DFT results

When AlB2N3 (Imm2) is calculated with DFT (PBE), the formation energy from the elements is -1.00 eV atom⁻¹. We ran r2SCAN+rVV10 on Na4SeS5 (Cm) and found that its formation energy from the elements is -0.87 eV atom⁻¹. We ran MACE-MPA-0+D3(BJ) (machine-learned potential) on MoSTe (Cm) and found that its formation energy from the elements is -0.58 eV atom⁻¹. When Sn2SSe3 (Pm) is calculated with PBE+D3(BJ), the formation energy from the elements is -0.40 eV atom⁻¹.